Calculated properties

Q: What does r2SCAN give for the V(O)-Si(Hf) complex in monoclinic hafnium oxide (charge +2, on the O site with 3 Hf at 2.04 to 2.14 Å and the O site with 4 Hf at 2.14 to 2.25 Å) (remark: such values missed their lab check)?
A: The initial-state ΔBE(O 1s) vs. defect-free crystal (single atom at r = 3.0 Å from defect center) is 0.55 eV, the initial-state ΔBE(O 1s) vs. defect-free crystal (single atom at r = 3.1 Å from defect center) is 0.36 eV, the initial-state O 1s ΔBE referenced to the defect-free host (1 atom, distance to defect center 3.5 Å, algebraic minimum over 2 nonequivalent sites at that distance) is 0.46 eV, the oxygen 1s initial-state chemical shift in binding energy, referenced to the perfect lattice and averaged over the 2 atoms in the higher-valued of 2 distinct sets lying 3.5 Å from the centre of the defect is 0.57 eV and the initial-state ΔBE(O 1s) vs. defect-free crystal (single atom at r = 4.8 Å from defect center) is 0.82 eV.